Computed values

corundum (aluminium oxide), platinum replacing aluminum, charge 0, spin 1/2, about C1 symmetry, nucleus: Al with 6 O at 1.84 to 1.99 Å, 2.81 Å from the atom with the most spin | DFT-HSE06 (remark: the isotropic part lacks core polarization) | principal ²⁷Al hyperfine value (smallest in size) -4.50 MHz | principal ²⁷Al hyperfine value (middle in size) -6.09 MHz | principal ²⁷Al hyperfine value (largest in size) -6.45 MHz
a-InGaZnO4 at a low density of 4.75 g/cm³, O atom (neighbours Ga at 1.84 Å (which has 4 O), Ga at 1.86 Å (3 O), Zn at 1.91 Å (4 O); 2.99 Å from the defect) at an O vacancy with one H 3.6 Å away (charge 0; as H on metal; the missing O was bonded to 1 In, 2 Ga and 1 Zn; the metals nearest to the vacant site are Ga at 1.8 Å, Zn at 2.7 Å, Ga at 3.0 Å, Ga at 3.4 Å and Ga at 3.7 Å) | DFT-r2SCAN (remark: a learned potential made the glass; this form is never the stable one in HSE06) | net s spin on the atom (in its PAW sphere) 0.010 electrons | net p spin on the atom (in its PAW sphere) 0.063 electrons
monoclinic hafnium dioxide (#14), pair made of the hydrogen interstitial and barium replacing hafnium, charge 0, spin 1/2, about C1 symmetry | r2SCAN on HSE06 geometries (remark: this charge is never the stable one) | net spin on all the Ba atoms 0.02 electrons | net spin on all the H atoms 0.00 electrons | net spin on all the Hf atoms -0.02 electrons | net spin on all the O atoms 1.00 electrons
zirconium disilicide (ZrSi2) (#63), C49 structure, axes c < a < b, in shear on (010) along [001], other stresses relaxed | DFT-r2SCAN (remark: not checked against measurements) | engineering shear strain at the peak stress 17.5 %